{"formula": "InGaZnO4 (amorphous, quench rate = 3 K/ps)", "case": "Ga atom (bonded to 4 O; 2.96 Å from the defect) at an O vacancy holding one H (charge -1; as H on metal; the missing O was bonded to 1 Ga and 2 Zn; nearest metals Ga at 1.8 Å, Zn at 2.0 Å, Zn at 2.7 Å, Ga at 3.0 Å and Ga at 3.3 Å)", "xc": "r2SCAN", "remark": "not checked against measurements; a learned potential made the glass; metals trap two of the electrons, and in HSE06 such forms are almost never as stable as charge +1; includes a lasting rearrangement of the glass; without the cell's charged background, about 0.2 eV higher per unit of positive charge; with the core hole its sign may differ", "initial-state chemical shift of the Ga 1s binding energy from its mean in the defect-free film [eV]": -0.44, "ΔEB(Ga 1s, initial state) with respect to the same site in the defect-free cell [eV]": -0.48}